First-principles data

With ωB97M-V/SMD//B3LYP-D4, we obtain for the aqueous cleavage of the Si-N bond of Si(NH2)2F-NHSiH3 (a cluster model of silicon nitride) by water (helped by NH3) (3 further explicit waters, etchant at 1 mol/L, associative path) (remark: this method missed its lab check; the change with temperature is unreliable; probably overstates the barrier, as another protonated group would leave first; another path, with a much lower barrier, may be taken instead; ωB97M-V's Si-N barriers are far below those from measured etch rates) a Gibbs energy barrier at 80 °C (largest rise from the reactants or any minimum reached first) of 60.2 kJ/mol and a log10 of the Eyring rate per bond in s⁻¹ (80 °C, 1 mol/L of etchant) of 4.0.

Calculations on the oxidative attack of H$_{2}$O$_{2}$ on the Si–Si bond of the SiGe model cluster SiH(GeH$_{3}$)$_{2}$-SiH$_{3}$ in aqueous solution (concerted oxidation with 3 additional explicit waters, etchant concentration 1 mol L⁻¹) with ωB97M-V/SMD//B3LYP-D4 (remark: this method missed its lab check; the change with temperature is unreliable) yield a Gibbs energy barrier at 80 °C (largest rise from the reactants or any minimum reached first) of 145.6 kJ/mol and a log10 of the Eyring rate per bond in s⁻¹ (80 °C, 1 mol/L of etchant) of -8.7.

Calculations on the aqueous cleavage of the Si-O bond of Si(OH)-O at a corner of the cube Si8O12, whose other corners bear H (a cluster model of SiO2) by HF with H3O⁺ (3 further explicit waters, etchant at 1 mol/L, its parts already together, associative path) with ωB97M-V/SMD//B3LYP-D4 (remark: this method missed its lab check; the change with temperature is unreliable) yield a Gibbs energy barrier at 80 °C (largest rise from the reactants or any minimum reached first) of 95.2 kJ/mol and a log10 of the Eyring rate per bond in s⁻¹ (80 °C, 1 mol/L of preassociated etchant) of -1.2.

Calculations on Si–N bond cleavage in SiH$_{2}$(NH$_{2}$)-NHSiH$_{3}$ (a cluster model of H-rich nitride or polysilazane) by HF$_{2}$⁻ in aqueous solution (3 added explicit waters, c(etchant) = 1 mol/L, along the associative path) with ωB97M-V/SMD//B3LYP-D4 (remark: this method missed its lab check; the change with temperature is unreliable; probably overstates the barrier, as another protonated group would leave first; ωB97M-V's Si-N barriers are far below those from measured etch rates) yield a Gibbs energy barrier at 80 °C (largest rise from the reactants or any minimum reached first) of 46.2 kJ/mol and a log10 of the Eyring rate per bond in s⁻¹ (80 °C, 1 mol/L of etchant) of 6.0.

Calculations on H$_{2}$SO$_{4}$ attack on cluster-modeled low-k organosilicate (Si(CH$_{3}$)(OH)$_{2}$-OSiH$_{3}$) in water with Si-O bond rupture (extra explicit H2O: 3, etchant: 1 mol/L, preassociated, mechanism: associative) with ωB97M-V/SMD//B3LYP-D4 (remark: this method missed its lab check; the change with temperature is unreliable) yield a Gibbs energy barrier at 80 °C (largest rise from the reactants or any minimum reached first) of 92.1 kJ/mol, a log10 of the Eyring rate per bond in s⁻¹ (80 °C, 1 mol/L of preassociated etchant) of -0.8, a Gibbs energy barrier at 160 °C (largest rise from the reactants or any minimum reached first) of 107.6 kJ/mol and a log10 of the Eyring rate per bond in s⁻¹ (160 °C, 1 mol/L of preassociated etchant) of 0.0.

Calculations on silicon oxidation by aqueous HOCl in the cluster approximation (Si-Si bond of SiH(SiH$_{3}$)$_{2}$-SiH$_{3}$) (concerted oxidation with 3 additional explicit waters, etchant concentration 1 mol L⁻¹) with ωB97M-V/SMD//B3LYP-D4 (remark: this method missed its lab check; the change with temperature is unreliable) yield a Gibbs energy barrier at 80 °C (largest rise from the reactants or any minimum reached first) of 117.9 kJ/mol and a log10 of the Eyring rate per bond in s⁻¹ (80 °C, 1 mol/L of etchant) of -4.6.

Calculations on the splitting of the silicon model compound Si(OH)$_{3}$-SiH$_{3}$ at the Si-Si bond by the OH⁻ anion in water (3 added explicit waters, c(etchant) = 1 mol/L, along the associative path) with ωB97M-V/SMD//B3LYP-D4 (remark: this method missed its lab check; the change with temperature is unreliable) yield a Gibbs energy barrier at 80 °C (largest rise from the reactants or any minimum reached first) of 46.8 kJ/mol and a log10 of the Eyring rate per bond in s⁻¹ (80 °C, 1 mol/L of etchant) of 5.9.

With ωB97M-V/SMD//B3LYP-D4, we obtain for the aqueous cleavage of the P-O bond of PO(OH)2-OSi(OH)3 (a cluster model of phosphosilicate glass) by F⁻ (3 added explicit waters, c(etchant) = 1 mol/L, along the associative path) (remark: this method missed its lab check; the change with temperature is unreliable) a Gibbs energy barrier at 80 °C (largest rise from the reactants or any minimum reached first) of 109.1 kJ/mol and a log10 of the Eyring rate per bond in s⁻¹ (80 °C, 1 mol/L of etchant) of -3.3.

Calculations on water attack on cluster-modeled SiGe (SiH$_{2}$(OH)-Ge(GeH$_{3}$)$_{3}$) with Si-Ge bond rupture in aqueous solution (direct mechanism in pure water, no adduct, 3 extra explicit H2O) with ωB97M-V/SMD//B3LYP-D4 (remark: this method missed its lab check; the change with temperature is unreliable; ωB97M-V's barriers for Ge and SiGe are far above those from measured etch rates) yield a Gibbs energy barrier at 80 °C (largest rise from the reactants or any minimum reached first) of 74.6 kJ/mol, a log10 of the Eyring rate per bond in s⁻¹ (80 °C, in pure water) of 1.8, a Gibbs energy barrier at 160 °C (largest rise from the reactants or any minimum reached first) of 87.5 kJ/mol and a log10 of the Eyring rate per bond in s⁻¹ (160 °C, in pure water) of 2.4.

With ωB97M-V/SMD//B3LYP-D4, we obtain for the cleavage of the Si–Ge bond by aqueous F⁻ in the SiH(SiH$_{3}$)$_{2}$-GeH$_{3}$ cluster model of SiGe (3 added explicit waters, c(etchant) = 1 mol/L, along the associative path) (remark: this method missed its lab check; the change with temperature is unreliable; ωB97M-V's barriers for Ge and SiGe are far above those from measured etch rates) a Gibbs energy barrier at 80 °C (largest rise from the reactants or any minimum reached first) of 102.6 kJ/mol and a log10 of the Eyring rate per bond in s⁻¹ (80 °C, 1 mol/L of etchant) of -2.3.

With ωB97M-V/SMD//B3LYP-D4, we obtain for HCl-induced Si–Si bond scission in the silicon model cluster Si(SiH$_{3}$)F$_{2}$–SiH$_{3}$ in the aqueous phase (extra explicit H2O: 3, etchant: 1 mol/L, preassociated, mechanism: associative) (remark: this method missed its lab check; the change with temperature is unreliable) a Gibbs energy barrier at 80 °C (largest rise from the reactants or any minimum reached first) of 121.4 kJ/mol and a log10 of the Eyring rate per bond in s⁻¹ (80 °C, 1 mol/L of preassociated etchant) of -5.1.

With ωB97M-V/SMD//B3LYP-D4, we obtain for Si–C scission (cluster: Si(OH)$_{3}$-CH$_{3}$, model for: low-k SiCOH, etchant: aq. HF with H$_{3}$O⁺) (extra explicit H2O: 3, etchant: 1 mol/L, preassociated, mechanism: associative) (remark: this method missed its lab check; the change with temperature is unreliable) a Gibbs energy barrier at 80 °C (largest rise from the reactants or any minimum reached first) of 168.9 kJ/mol and a log10 of the Eyring rate per bond in s⁻¹ (80 °C, 1 mol/L of preassociated etchant) of -12.1.